First-principles data

At the LDA level, an AcBbA BcCaB-stacked α-In$_{2}$Se$_{3}$ bilayer with the fourfold-coordinated sides facing inward (site order bottom to top, uppercase = anion, symmetric double-gate doping, T$_{el}$ = 300 K, fixed ions) (remark: not checked against measurements) shows a share of the carriers on layer 1 from the bottom with 3×10¹³ holes per cm² of 0.48, a share of the carriers on layer 2 from the bottom with 3×10¹³ holes per cm² of 0.52, a share of the carriers on layer 1 from the bottom with 1×10¹³ holes per cm² of 0.46, a share of the carriers on layer 2 from the bottom with 1×10¹³ holes per cm² of 0.54, a share of the carriers on layer 1 from the bottom with 0.3×10¹³ holes per cm² of 0.41 and a share of the carriers on layer 2 from the bottom with 0.3×10¹³ holes per cm² of 0.59.

At the LDA level, a 4-layer stack of H-MoTe2 in AbA BcB AbA BcB stacking (site order bottom to top, uppercase = anion, symmetric double-gate doping, T$_{el}$ = 300 K, fixed ions) (remark: not checked against measurements) shows a share of the carriers on layer 1 from the bottom with 3×10¹³ holes per cm² of 0.20, a share of the carriers on layer 2 from the bottom with 3×10¹³ holes per cm² of 0.30, a share of the carriers on layer 3 from the bottom with 3×10¹³ holes per cm² of 0.23, a share of the carriers on layer 4 from the bottom with 3×10¹³ holes per cm² of 0.27, a share of the carriers on layer 1 from the bottom with 1×10¹³ holes per cm² of 0.16 and a share of the carriers on layer 2 from the bottom with 1×10¹³ holes per cm² of 0.34.

According to rev-vdW-DF2 with spin-orbit coupling, an AbA BcB CaC van der Waals homostructure of 3 MoS$_{2}$ layers (site order bottom to top, uppercase = anion, symmetric double-gate doping, T$_{el}$ = 300 K, fixed ions) (remark: not checked against measurements) has a share of the carriers on layer 1 from the bottom with 3×10¹³ holes per cm² of 0.18, a share of the carriers on layer 2 from the bottom with 3×10¹³ holes per cm² of 0.52, a share of the carriers on layer 3 from the bottom with 3×10¹³ holes per cm² of 0.29, a share of the carriers on layer 1 from the bottom with 1×10¹³ holes per cm² of 0.16, a share of the carriers on layer 2 from the bottom with 1×10¹³ holes per cm² of 0.56 and a share of the carriers on layer 3 from the bottom with 1×10¹³ holes per cm² of 0.28.

At the rev-vdW-DF2 with spin-orbit coupling level, an AbA BcB CaC van der Waals homostructure of 3 WSe$_{2}$ layers (site order bottom to top, uppercase = anion, symmetric double-gate doping, T$_{el}$ = 300 K, fixed ions) (remark: not checked against measurements) shows a share of the carriers on layer 1 from the bottom with 3×10¹³ holes per cm² of 0.28, a share of the carriers on layer 2 from the bottom with 3×10¹³ holes per cm² of 0.26, a share of the carriers on layer 3 from the bottom with 3×10¹³ holes per cm² of 0.46, a share of the carriers on layer 1 from the bottom with 1×10¹³ holes per cm² of 0.16, a share of the carriers on layer 2 from the bottom with 1×10¹³ holes per cm² of 0.31 and a share of the carriers on layer 3 from the bottom with 1×10¹³ holes per cm² of 0.53.